DFT results

Task: estimate the rev-vdW-DF2 result for the reaction MoF5(g) + 17/8 Si2H6(g) → MoSi2(s) + 1/4 SiF4(g) + 2 SiF2(g) + 51/8 H2(g) (remark: this method missed its lab check, putting depositions too far uphill).
Answer: electronic reaction energy -4.90 eV, reaction free energy with each gas at 1 bar (200 °C) -7.97 eV, reaction free energy with each gas at 1 bar (300 °C) -8.54 eV and reaction free energy with each gas at 1 bar (400 °C) -9.12 eV

Q: What does r²SCAN give for an O atom (bonded to 3 Ga; 1.76 Å from the defect) at interstitial H (charge -1; as a hydroxyl; nearest metals Ga at 2.3 Å, Ga at 2.5 Å, Ga at 2.6 Å, Ga at 2.7 Å and Ga at 2.7 Å) in amorphous InGaO_x (In/Ga = 1/5) (remark: such values missed their lab check; a learned potential made the glass; metals trap two of the electrons, and in HSE06 such forms are almost never as stable as charge +1; includes a lasting rearrangement of the glass)?
A: The quadrupole coupling C_Q of ¹⁷O is 3.40 MHz and the field-gradient asymmetry η is 0.32.

Task: estimate the DD-PBE0 on HSE06 geometries result for Mg on Si's site next to N on C's site in 4H-SiC (P63mc) (4H polytype, charge 0, spin 1/2, on the hexagonal site of C and the quasi-cubic site of Si, about C1 symmetry, nucleus: Si with 4 C at 1.85 to 1.88 Å, 1.85 Å from the atom with the most spin, mean of 2 alike).
Answer: net spin on the atom (in its Voronoi cell) 0.006 electrons

Task: estimate the DD-PBE0 on HSE06 geometries result for the vacancy–Zn complex (V_O–Zn_Ga) in monoclinic InGaZnO4 (P2/m) (Ga and Zn ordered in rows, charge 0, spin 1/2, on the O site with 2 Ga and 2 Zn at a mean 1.99 Å, about Cs symmetry, nucleus: Zn with 4 O at 1.97 to 2.12 Å, part of the defect, 3.35 Å from the atom with the most spin) (remark: this charge is never the stable one).
Answer: quadrupole coupling eQVzz/h of ⁶⁷Zn 37.3 MHz and net spin on the atom (in its Voronoi cell) 0.121 electrons

Task: estimate the r²SCAN result for one impact of a neutral 25 eV Ar atom on fluorinated m-HfO2(-111) (18.3 F/nm²) (incident at 30° from the normal, on a line that passes 1.02 Å from F 1.2 Å above the top and 1.97 Å from F 1.0 Å above the top, slab at 0 K, at the moment of the greatest force on the projectile) (remark: not checked against measurements; one trajectory, not a mean).
Answer: potential energy (relative to the slab at rest and the projectile far away) 6.81 eV

Q: What does PBEsol on HSE06 geometries give for Zn on Si's site next to interstitial Cr in diamond cubic Si (Fd-3m) (charge -1, spin 5/2, about C3v symmetry, nucleus: Si with 4 Si at 2.36 Å, 4.53 Å from the atom with the most spin, mean of 3 alike)?
A: The net spin on the atom (in its Voronoi cell) is 0.011 electrons.

Task: estimate the B2GP-PLYP-D3(BJ)//ωB97X-D3(BJ) result for the gas-phase dissociative ionization e⁻ + Co(CO)2(NO)(SMe2) → Co(CO)2(SMe2)⁺ + NO + 2 e⁻ (remark: not checked against measurements).
Answer: thermochemical threshold energy at 0 K 7.76 eV

Task: estimate the RPBE on r²SCAN geometries result for vacancy-mediated Na diffusion in cubic Ag (Fm-3m) (on Ag's site, paired with a vacancy of Ag) (remark: the same calculation in r2SCAN missed its lab check on differences between solutes).
Answer: activation energy of diffusion with equilibrium vacancies 1.06 eV and activation energy of diffusion at a fixed vacancy concentration 0.42 eV